First-principles data

We ran r²SCAN on Ga4AlAs5 in I-4 and found that its mean electron mass is 0.07 electron masses.
When Ca₂SnBi in P4/mmm is calculated with r²SCAN, the density of states within about 0.4 eV of the Fermi level is 0.386 states/eV per atom.
We ran PBEsol on NaAuI₂ in P6₃/mmc and found that its mean electron mass is 0.37 electron masses.
When Sn₃Sb₂Se₆ in P-31m is calculated with HSE06, the density of states within about 0.4 eV of the Fermi level is 0.098 states/eV per atom.
When Hf₂ZrMoN₄ in Pmmm is calculated with PBEsol, the elastic Debye temperature is 497.0 K.
We ran r²SCAN on Pb4SeTe3 in Pmmm and found that its lattice constant a is 4.552 Å, its lattice constant b is 6.473 Å, its lattice constant c is 9.112 Å, its density is 7.983 g/cm³ and its mean distance to the nearest neighbour is 3.190 Å.
We ran r²SCAN on Li₃RhO₄ in Cmmm (ε_biax = +2% in the (010) plane, all other strains zero) and found that its highest zone-centre vibration of the computed cell is 674.5 cm⁻¹, its largest spin moment on one atom is 0.940 μB, its energy relative to the unstrained cell is 4.892 meV/atom and its mean in-plane stress, positive in tension is 4.235 GPa.
When RuGa₂ in Fddd (at 3 gigapascals) is calculated with PBEsol, the volume is 13.7 Å³ per atom.